compound; system; functional; remark; result
oxidative addition reaction Pt(PF3)3 + CH4 → PtH(CH3)(PF3)3 in the gas phase; -; ωB97X-D3(BJ); -; "S(TS) − S(separated reactants) at 298 K and 1 bar on the singlet spin surface -134.5 J/(mol K); ZPE contribution to ΔH‡ relative to the separated reactants on the singlet surface -2.5 kJ mol⁻¹"
reaction of MoCl4 with CH3CH2OH to form Mo(CH3CH2O)Cl3 and HCl in the gas phase; -; ωB97X-D3(BJ); -; "transition-state entropy relative to the separated reactants at 298 K and 1 bar for the triplet pathway -163.2 J/(mol K); ZPE(TS) − ZPE(separated reactants) for the triplet channel -8.9 kJ mol⁻¹"
gas-phase abstraction Rh(C2H4)2(acac) + F → Rh(CH3C(O)CHC(CH2)O)(C2H4)2 + HF; acac: acetylacetonate; ωB97X-D3(BJ); -; "ΔS‡ (298 K, 1 bar, doublet path, vs. separated reactants) -135.0 J/(mol K); zero-point energy correction to the activation enthalpy from separated reactants (doublet pathway) -9.2 kJ mol⁻¹"
reaction of WBr3I2 with HI to form WBr2I3 and HBr in the gas phase; -; ωB97X-D3(BJ); -; "ΔS‡ (298 K, 1 bar, doublet path, vs. separated reactants) -155.5 J/(mol K); zero-point energy correction to the activation enthalpy from separated reactants (doublet pathway) -3.1 kJ mol⁻¹"
gas-phase silylation Ti(CH3)2Cp2 + Si2H6 → Ti(SiH3)(CH3)Cp2 + SiH3CH3; -; ωB97X-D3(BJ); -; "S(TS) − S(separated reactants) at 298 K and 1 bar on the singlet spin surface -170.8 J/(mol K); ZPE contribution to ΔH‡ relative to the separated reactants on the singlet surface 5.4 kJ mol⁻¹"
gas-phase protonolysis SiI(CH3)2(N(CH3)2) + HI → SiI2(CH3)(N(CH3)2) + CH4; -; ωB97X-D3(BJ); -; "S(TS) − S(separated reactants) at 298 K and 1 bar on the singlet spin surface -151.5 J/(mol K); ZPE contribution to ΔH‡ relative to the separated reactants on the singlet surface 10.0 kJ mol⁻¹"
the gas-phase addition RuOF4 + SiH2Cl2 → Ru(SiH2ClO)ClF4; -; ωB97X-D3(BJ); spin-contaminated; "S(TS) − S(separated reactants) at 298 K and 1 bar on the singlet spin surface -167.2 J/(mol K); ZPE contribution to ΔH‡ relative to the separated reactants on the singlet surface 1.3 kJ mol⁻¹"
ligand redistribution MoBr4(g) + SiCl4(g) → MoBr3Cl(g) + SiBrCl3(g); -; ωB97X-D3(BJ); -; "transition-state entropy relative to the separated reactants at 298 K and 1 bar for the triplet pathway -168.6 J/(mol K); ZPE(TS) − ZPE(separated reactants) for the triplet channel 2.0 kJ mol⁻¹"
gas-phase reaction Ru(cymene) + C6H5OH → RuH(OC6H5)(cymene); "second reactant: a molecular model of a phenolic hydroxyl; surface modeled: an oxidised carbon mask, or a resist; cymene: p-cymene"; ωB97X-D3(BJ) (ωB97X-V for some structures); another of the model's groups binds in the highest saddle, which may lie too low; "S(TS) − S(separated reactants) at 298 K and 1 bar on the singlet spin surface -216.4 J/(mol K); ZPE contribution to ΔH‡ relative to the separated reactants on the singlet surface -4.6 kJ mol⁻¹"
oxidative addition reaction Mo(CH2CHCHCH2)2 + CH3CH2I → Mo(CH2CHCHCH2)2(C2H5)I in the gas phase; -; ωB97X-D3(BJ); -; "transition-state entropy relative to the separated reactants at 298 K and 1 bar for the triplet pathway -180.8 J/(mol K); ZPE(TS) − ZPE(separated reactants) for the triplet channel 2.8 kJ mol⁻¹"
the gas-phase reaction Hf(MeCp)2(CH3)2 + cyclo[OSiH2OSiH2OSiH2] → Hf(OSiH2OSiH2OSiH2(cyclo[C(CH3)CHCHCHCH]))(MeCp)(CH3)2; "second reactant: a molecular model of a siloxane ring of three Si; surface modeled: silica"; ωB97X-D3(BJ); another of the model's groups binds in the highest saddle, which may lie too low; "S(TS) − S(separated reactants) at 298 K and 1 bar on the singlet spin surface -205.3 J/(mol K); ZPE contribution to ΔH‡ relative to the separated reactants on the singlet surface 3.8 kJ mol⁻¹"
reaction of MoOCl4 with HBr to form MoOBrCl3 and HCl in the gas phase; -; ωB97X-D3(BJ); -; "S(TS) − S(separated reactants) at 298 K and 1 bar on the singlet spin surface -147.7 J/(mol K); ZPE contribution to ΔH‡ relative to the separated reactants on the singlet surface -1.3 kJ mol⁻¹"